Crystal, Space group, Case, Method, Remark, Result
Ba4Ru4AsP3F4, I4mm, -, DFT-r2SCAN, -, enthalpy of mixing ΔH_mix from the P4/nmm end members BaRuPF and BaRuAsF -0.431 meV atom⁻¹
Y3InN, Pm-3m, -, DFT (LDA), -, density of states within about 0.4 eV of the Fermi energy 0.407 states/eV per atom
SrCaGe(110) surface, F-43m, 13.0 Å film, PBEsol+D3(BJ), doubtful: it includes the strain energy of another functional's geometry, E_surf 0.95 J/m^2
Bi2Si3O9, P63/m, "Pt incorporated on the Si sublattice (PtSi), 1 in 6", DFT-HSE06, -, theoretical widest band gap in the vicinity of the Fermi level 1.745 eV; theoretical HOMO-LUMO gap 1.745 eV